DFT results

non-crystalline In–Ga–Zn oxide with [In]:[Ga]:[Zn] = 1:1:2, Zn atom (bonded to 4 O at 1.91 to 2.23 Å), defect-free, melt-quenched sample 1 / HSE06 on r2SCAN geometries (remark: such values missed their lab check; a learned potential made the glass) / ⁶⁷Zn quadrupole coupling C_Q (eQV_zz/h) 31.9 MHz
gaseous MoO(HCOO)F3 / ωB97X-D3(BJ) / electric dipole magnitude 2.02 D